Simulation summary

When single Hf atom on unsupported 1H-phase MoSe2 monolayer with one substitutional O at an upper-face Se site (at its deepest site) is calculated with r²SCAN+rVV10 (remark: at its deepest site the atom has taken the place of one Mo, which it pushed off; a lower state that displaces an atom of the sheet isn't counted), the shortest hafnium–molybdenum distance is 2.59 Å.

When an O atom (bonded to 1 In and 3 Zn; 3.62 Å from the defect) at interstitial H (charge -1; as H on metal; nearest metals Ga at 1.6 Å, Zn at 2.4 Å, Ga at 2.8 Å, Zn at 2.9 Å and Ga at 3.0 Å) in amorphous In-Ga-Zn-O (In:Ga:Zn = 1:4:1) is calculated with HSE06 on r²SCAN geometries (remark: such values missed their lab check; a learned potential made the glass; usually not the lowest form at this charge), the ¹⁷O NMR quadrupolar coupling parameter C_Q is 2.24 MHz.

When the reaction TiCl3* → TiCl2* + Cl* (further dissociation; following TiCl4 → TiCl3* + Cl*; the grafted Ti is bonded to two Ge of the surface) on bare Ge(100), with buckled dimers (p(2×2)) (1.28 nm² cell) is calculated with RPBE//r²SCAN+rVV10 (remark: not checked against measurements; a state may be no true minimum), the reaction energy, E(products) − E(reactants) is 1.19 eV.

We ran HSE06 on the Pd_{Hf} defect in baddeleyite-type hafnia (charge -3, spin 1/2, about C1 symmetry, nucleus: O with 3 Hf at 2.11 to 2.16 Å and 1 Pd at 2.26 Å, 2.26 Å from the atom with the most spin) and found that its N_p↑ − N_p↓ in the atom's PAW sphere is 0.056 electrons.

When the Li_{i} defect in GaAl7N8 (space group Cm, monoclinic) (an ordered alloy, in the growth that favours it most, with chemical potentials relative to the elements of -0.55 eV for Li) is calculated with r²SCAN with HSE06 band edges (remark: a lower state may be missing; not checked against measurements), the defect formation energy ΔH_D,q (q = +1, E_F = E_V) is -0.94 eV, the defect formation energy ΔH_D,q (q = -1, E_F = E_V) is 9.65 eV and the defect formation energy at mid-gap is 1.68 eV.

We ran HSE06 on the (Mg_{Hf}–H_{i}) defect complex in HZO (space group Pc, monoclinic) (net spin 1 μB at charge -2 and 0 μB at charge -3) (remark: one charge is never the lowest (negative U); the pair isn't bound at some charges) and found that its mass-weighted structural difference ΔQ = (Σ m_i ΔR_i²)^½ between charge states -2 and -3 is 5.41 amu^½ Å and its maximum displacement of any atom between the q = -2 and q = -3 geometries is 0.79 Å.

When the etch step (*N)2(*NH)Si(NH2) + HF(g) + NH3(g) → (*N)(*NH)SiF(NH2) + *NH + NH3(g) (HF breaking the Si-N back bond (to *N), with NH3 as the proton's relay) on β-Si3N4(0001) with 6.0 × 10^14 cm⁻² NH2 and 6.0 × 10^14 cm⁻² NH (1.50 nm² cell) is calculated with r²SCAN+rVV10, the zero-point vibrational energy correction to the overall reaction energy, separated reactants to separated products is 0.16 eV.

When the reaction Si-O + H2 → Si-H + H-O of one molecule with one Si-O bond in borosilicate glass with an atomic ratio B:Si = 4:15 (modeled as Si30B8O72) (at one 1.63 Å bond picked as typical, with the attacked Si bonded to 4 O, and the leaving O to 2 Si at an angle of 124° to the bond) is calculated with PBE0-D3(BJ) on r²SCAN+rVV10 geometries (remark: the same calculation in r2SCAN+rVV10 missed its lab check on reaction energies; the glass is a bond-switching model), the Δ_rE relative to the infinitely separated molecule and glass, negative if exoergic is 1.26 eV.